Calculated properties

SrCaSnPbTe4 (space group No. 10) by PET-MAD-S 1.6 (machine-learned potential) (remark: without LO-TO splitting) => highest optical phonon frequency at Γ 164 cm^-1
WNi7 (space group No. 187) by PET-OMat-S (machine-learned potential) (remark: without LO-TO splitting) => highest optical phonon frequency at Γ 287 cm^-1